Simulation summary

clean Ge(100)-p(2×2) surface with asymmetric dimers, surface Ge atom (bonded to 3 Ge, and to N of the adsorbate; 0.6 Å below the adsorbate-free surface's top heavy atom; one of 2 alike) beside intact adsorbed Zr(NMe2)4, coverage 0.78 per nm² / r²SCAN ΔSCF on r²SCAN+rVV10 geometries (remark: its lab check passed, but had no case like this; a 3p hole stands in for the 3d one) / binding energy E_b of the germanium 3d5/2 level with respect to the vacuum level of the surface without adsorbates (calibrated to one measured line) 34.02 eV / Ge 3d5/2 core-level shift with respect to the substrate line 0.22 eV / Ge 3d5/2 core-level shift excluding final-state screening, relative to the same line of the substrate 0.07 eV / core-hole screening contribution to the Ge 3d5/2 BE shift relative to the substrate signal 0.15 eV